Calculated properties

With PBEsol, we obtain for a neutral selenium-on-antimony antisite (site 2 of 2) in orthorhombic Sc5Sb4Se (Immm, orthorhombic) (30-atom cell, from the pure elements) an E_f of -1.35 eV.
With BEEF-vdW, we obtain for orthorhombic ZnRu2YLa (Imm2, orthorhombic) an average DOS within approximately ±0.4 eV of the Fermi level of 0.817 states/eV per atom.
With HSE06, we obtain for a neutral copper-on-calcium antisite in tetragonal CuCa2N2 (I4/mmm, tetragonal) (25-atom cell) an average DOS within approximately ±0.4 eV of the Fermi level of 0.401 states/eV per atom.
With LDA, we obtain for a chlorine-on-sulfur substitution (2-fold site) in triclinic KAsS3 (P1, triclinic) (1 in 18) a total magnetic moment per cell of 1 μ_B and a maximum spin magnetic moment on a single atom of 0.307 μ_B.